RbCuThS₃ in Cmcm, no. 63 / r²SCAN+rVV10 / hull distance: 0.0 meV atom⁻¹ / atomisation energy per atom: 5.12 eV/atom / theoretical density: 5.14 g/cm³ / ΔH_f (incl. SOC): -1.692 eV/atom
Zr₃Ni₂AuZn₃ in P-62m, no. 189 / r2SCAN / σ_abs/V for a small spherical nanoparticle in water at λ = 400–700 nm: 13 μm²/μm³ / σ_abs/V for a small spherical nanoparticle in water at λ = 700–1350 nm: 4.9 μm²/μm³
Mn(BF₄)F in C2/c, no. 15 / r²SCAN+U / modulus of the boron nuclear quadrupole coupling e²Qq/h: 0.101 MHz / frequency of the uppermost B NQR line: 0.056 MHz
AgHI₂ in Pccm, no. 49 / r²SCAN+rVV10 / effective mass of electrons along the crystallographic b axis: 0.28 m_e / c-axis electron effective mass: 0.31 m_e / m_e* along a: 0.31 m_e
CrZrO4 in P1 / r²SCAN+U / electron effective mass at 11° from the normal to the ac plane: 10 m_e / m_e* (13° from a*): 13 m_e / electron effective mass at 15° from the c axis: 22 m_e
SrPdZn₂Ga in Imm2, no. 44 / r2SCAN / real part ε_1 of the complex permittivity for 633 nm light: -14 / Im(ε) at 633 nm: 15
Cu₃CoS₄ in I-42m, no. 121 / r2SCAN / perceptual lightness L*: 75 / CIE 1976 a* coordinate: 1 / b* value: 12 / metric chroma C*_ab: 12
KLuTa6Cl18 in R3 / r2SCAN / theoretical min. direct gap (incl. SOC): 1.41 eV
TiGa₂ in Cmmm, no. 65 / r2SCAN / plasma energy ħω_p: 3.79 eV / rms electron group velocity at E_F: 4.91 ×10⁵ m/s / ρ·λ: 17.7 ×10⁻¹⁶ Ω m² / lowest free-carrier plasma energy: 3.16 eV / plasma frequency along the direction where it is highest: 4.09 eV / ρλ product along the best axis: 14.2 ×10⁻¹⁶ Ω m²
K3SrMn2Cl9 in P-3m1 / r²SCAN+U+rVV10 / net magnetization: 0.0 μ_B/atom
C20H12FeN8Pd in P-1 / r²SCAN+rVV10 / hull distance: 264 meV atom⁻¹ / atomisation energy per atom: 5.37 eV/atom / theoretical density: 1.94 g/cm³
BaSn3Sb4 in Pnma / r²SCAN+rVV10 / average Ba Bader charge: 1.26 e / average Sn Bader charge: 0.29 e / average Sb Bader charge: -0.53 e